Computed values

a bilayer of WSiGeN4 (N-Si-N-W-N-Ge-N from the bottom) midway between AbBcBbA BaAcAaB and AbBcBbA CbBaBbC stacking (stacking notation starts at the bottom, capitals mark anions) was studied in r2SCAN+rVV10 (remark: not checked against measurements), where its ΔE relative to AbBcBbA BaAcAaB stacking equals 37.98 meV per unit cell, its interlayer distance between facing atomic planes equals 3.018 angstrom and its potential step ΔV (upper minus lower vacuum) equals -1013.1 mV.
a bilayer of WSiGeN4 (N-Ge-N-W-N-Si-N from the bottom) on MoSi2N4 midway between AbBcBbA BaAcAaB and AbBcBbA CbBaBbC stacking (registry given bottom first, anions in caps, strained to a shared lattice constant a) was studied in HSE06-D3(BJ) on r2SCAN+rVV10 geometries (remark: not checked against measurements; sensitive to the layer spacing, which this method didn't relax), where its ΔE relative to AbBcBbA BaAcAaB stacking equals 46.89 meV per unit cell.